Computed values

At the LAK level, the (11-20) surface of NaKGe<sub>2</sub>As<sub>2</sub> (space group P3m1, no. 156) (d<sub>slab</sub> = 5.7 Å) (remark: doubtful: it includes the strain energy of another functional's geometry) shows a surface energy per unit area of 0.37 J/m².

According to optPBE-vdW, the (0 1 0) surface of MnCuSrTe<sub>3</sub> (space group P2<sub>1</sub>/m, no. 11) (d<sub>slab</sub> = 8.3 Å) (remark: doubtful: it includes the strain energy of another functional's geometry) has a surface energy per unit area of 0.42 J/m².

At the SCAN+rVV10 level, the (10-10) surface of Bi<sub>2</sub>CeLi<sub>3</sub> (space group P-3m1, no. 164) (d<sub>slab</sub> = 12.1 Å) (remark: doubtful: it includes the strain energy of another functional's geometry) shows a surface energy per unit area of 1.02 J/m².

At the DFT (r2SCAN) level, the (1 0 0) surface of SnPb<sub>4</sub>Se<sub>5</sub> (space group C2/m, no. 12) (d<sub>slab</sub> = 6.2 Å) shows a surface energy per unit area of 0.44 J/m².

At the r²SCAN+D3(BJ)+SOC level, the (1 0 0) surface of distorted perovskite strontium hafnium sulfide (d<sub>slab</sub> = 10.6 Å) shows a surface energy per unit area of 0.83 J/m².

At the DFT (PBEsol) level, the (001) surface of TaMoB (space group Cmcm) (4.7 Å film) shows a surface energy per unit area of 3.81 J/m².

According to DFT (r2SCAN), the (100) surface of TaCoNi2 (space group I-4m2) (5.4 Å film) has a surface energy per unit area of 3.08 J/m².

At the DFT (r2SCAN) level, the (11-20) surface of Al<sub>2</sub>ZnAu<sub>2</sub>La (space group P-3m1, no. 164) (d<sub>slab</sub> = 4.4 Å) shows a surface energy per unit area of 1.08 J/m².

At the DFT (PBEsol) level, the (11-20) surface of YFrO<sub>2</sub> (space group P6<sub>3</sub>/mmc, no. 194) (d<sub>slab</sub> = 3.5 Å) shows a surface energy per unit area of 0.47 J/m².

According to DFT (LDA), the (1 0 0) surface of SnNiSb (space group Pmn2<sub>1</sub>, no. 31) (d<sub>slab</sub> = 10.3 Å) (remark: doubtful: it includes the strain energy of another functional's geometry) has a surface energy per unit area of 1.10 J/m².

According to DFT (PBEsol), the (0 1 0) surface of NiVGe (space group Pnma, no. 62) (d<sub>slab</sub> = 3.6 Å) has a surface energy per unit area of 2.16 J/m².

At the DFT (PBEsol) level, the (0001) surface of Mo3InS3 (space group P63/m) (6.6 Å film) shows a surface energy per unit area of 1.12 J/m².